[rev-vdW-DF2] GeHfPt (Pnma): formation energy = -0.9 eV/atom
[rMS-RPBEl] AlCY2 (R-3m) (remark: doubtful: it includes the strain energy of another functional's geometry): formation energy = -0.3 eV/atom
[PBEsol+D3(BJ)] LiBaTlSb2 (I-4m2) (remark: doubtful: it includes the strain energy of another functional's geometry): formation energy = -0.6 eV/atom
[r2SCAN meta-GGA] BrCl3CsGeRb (Imm2): formation energy = -1.6 eV/atom
[r2SCAN meta-GGA] SrS3 (Aea2): formation energy = -1.2 eV/atom
[GGA-PBEsol] Cu3Mo (P4/mmm): formation energy = 0.1 eV/atom
[WC] Ti2Si (I4/mcm) (remark: doubtful: it includes the strain energy of another functional's geometry): formation energy = -0.7 eV/atom
[HSE06 hybrid DFT] Mo3N4Ta (P-3m1): formation energy = -0.5 eV/atom
[r2SCAN meta-GGA] AlNi6Zr (P4/mmm): formation energy = -0.4 eV/atom
[r2SCAN meta-GGA] CdZn5Se6 (P3m1): formation energy = -0.8 eV/atom
[r2SCAN meta-GGA] AsLaRh2Si (I4mm): formation energy = -1.1 eV/atom
[N12] AsB4NP2 (Cm): formation energy = -0.2 eV/atom